Task: estimate the r2SCAN-D4/SMD//B3LYP-D4 result for the aqueous oxidation of the Si-Si bond of SiH-Si under the dimer of a nine-atom cage cut from Si(100) and capped with H (a cluster model of silicon) by peracetic acid (one-step oxidation, [etchant] = 1 M, 3 extra explicit H2O) (remark: this method missed its lab check).
Answer: Δ‡G at 25 °C (greatest increase from the reactants or any preceding local minimum) 71.7 kJ/mol and common logarithm of the transition-state theory (TST) rate per bond per second in 1 molar etchant at 25 °C 0.2

Task: estimate the PBE0-D3(BJ)//ωB97X-D3(BJ) result for the gas-phase dissociative ionization e⁻ + GaF2I → GaFI + F⁺ + 2 e⁻ (remark: not checked against measurements).
Answer: reaction threshold energy from thermochemistry at 0 K 22.33 eV